When AsO2 in P-1 is calculated with r2SCAN+rVV10, the hole effective mass at 16° from the normal to the ab plane is 1.7 m0, the effective mass of holes at 19° to the b-axis is 2.2 m0 and the hole effective mass m_h* at 19° from the (100) normal is 4.5 m0.
We ran r2SCAN+rVV10 on rhombohedral Ca₇SBr₁₂ in R3̄ and found that its in-plane (ab) hole effective mass is 2.9 m0 and its hole eff. mass (c direction) is 4.2 m0.
We ran r2SCAN on trigonal RbLiSiH₆ in P312 and found that its in-plane (ab) hole effective mass is 2.0 m0 and its hole eff. mass (c direction) is 1.3 m0.
We ran r2SCAN on orthorhombic Gd₃O₄Cl in Cmcm and found that its hole effective mass along the b axis is 2.5 m0, its hole effective mass along a is 2.6 m0 and its hole eff. mass (c direction) is 7.9 m0.